DFT results

r2SCAN meta-GGA run on Cu₅AuZn₆ in Cmmm finished: Drude plasma energy ħΩ_p = 8.49 eV, vF,rms = 12.2 ×10⁵ m/s, figure of merit ρ0λ = 8.58 ×10⁻¹⁶ Ω m², plasma frequency along the direction where it is lowest = 8.27 eV, highest plasma frequency ωp in any direction = 8.64 eV, figure of merit ρλ along the optimal transport axis = 8.25 ×10⁻¹⁶ Ω m²